Computed values

formula; symmetry; method; remark; result
KEuPd5Cu5; Cmm2; PBEsol; doubtful; "density of states within about 0.4 eV of the Fermi energy 0.740 states/eV per atom; spin polarization near EF 54.60 %"
La2Zn17; R-3m; r2SCAN; -; density of states within about 0.4 eV of the Fermi energy 0.248 states/eV per atom